Calculated properties

compound, space group, system, method, result, experiment
TaNbSe8, P422, -, DFT-PBEsol, lowest optical phonon at the zone centre (negative if imaginary) 94.16 cm⁻¹, -
α-SnS, -, -, DFT (LDA), lowest optical phonon at the zone centre (negative if imaginary) 44.18 cm⁻¹, -
PbSi5C6, Cm, -, PET-OMAD-S+D3(BJ) (machine-learned potential), lowest optical phonon at the zone centre (negative if imaginary) 99.29 cm⁻¹, -
rock-salt ZrN, Fm-3m, "+4.5% biaxial strain in the (110) plane, other dimensions held", DFT-PBEsol, lowest optical phonon at the zone centre (negative if imaginary) 378.4 cm⁻¹, -
BaCuPbO4, I4mm, -, SevenNet-l3i5 (machine-learned potential), lowest optical phonon at the zone centre (negative if imaginary) -47.25 cm⁻¹, -
fluorite TiO2, -, -, DFT-PBE, lowest optical phonon at the zone centre (negative if imaginary) -84.84 cm⁻¹; mean electronic relative permittivity 10.11; long-wavelength refractive index (mean over directions) 3.180; birefringence (extraordinary less ordinary index) 0.000, "TiO2 (anatase, I41/amd): refractive index = 2.6 (at 589 nm, natural mineral); TiO2 (rutile, P42/mnm): electronic permittivity = 7.37 (weighted mean over directions), size of the birefringence = 0.287 (mean value)"
YPaO4, I41/amd, biaxially strained by +4.5% in the (001) plane, DFT-r2SCAN, lowest optical phonon at the zone centre (negative if imaginary) 85.33 cm⁻¹; mean electronic relative permittivity 5.068; long-wavelength refractive index (mean over directions) 2.251; birefringence (extraordinary less ordinary index) -0.008, -
ordered Ga0.25Al0.75As, Amm2, -, DFT-PBEsol, lowest optical phonon at the zone centre (negative if imaginary) 62.32 cm⁻¹, -
CsRbPtCl6, F-43m, -, DFT-PBEsol, lowest optical phonon at the zone centre (negative if imaginary) 49.51 cm⁻¹, -
LaRu4P12, Im-3, -, MACE-MPA-0 (machine-learned potential), lowest optical phonon at the zone centre (negative if imaginary) 82.79 cm⁻¹, -
CHf2O6, C2, -, MACE-MPA-0+D3(BJ) (machine-learned potential), lowest optical phonon at the zone centre (negative if imaginary) 68.19 cm⁻¹, -
alpha-WO3, P4/nmm, biaxially strained by +0.75% in the (001) plane, DFT-PBEsol, lowest optical phonon at the zone centre (negative if imaginary) -199.8 cm⁻¹, -